DFT results

Cl substituting for O in AlGeO$_3$ [P$\bar{3}$1m] was studied in HSE (remark: further charges may be stable), where its (1+/1−) charge transition level above the VBM equals 3.60 eV and its (1+/1−) charge transition level below the CBM equals 1.44 eV.